{"compound": "amorphous SiO2 surface with OH at an areal density of 4.1 nm⁻²", "system": "Ge atom (in GeH2; bonded to 2 H, and to 2 O of the surface) of the adsorbed product of the step O-H* + O-GeH3* → (O)2GeH2* + H2 (earlier: Ge2H6 binds at O-H and loses GeH3 as GeH4; GeH3 = germyl), coverage 0.69 per nm²", "method": "r2SCAN+rVV10", "remark": "one small patch, and a learned potential made the glass; the surface is metastable, as it has a lower form; the product may have lower forms", "shortest bond length Ge-H [Å]": 1.51, "longest bond length Ge-H [Å]": 1.52, "shortest bond length Ge-O (to the surface) [Å]": 1.77, "longest bond length Ge-O (to the surface) [Å]": 1.80, "height above the adsorbate-free surface's top heavy atom [Å]": 0.4}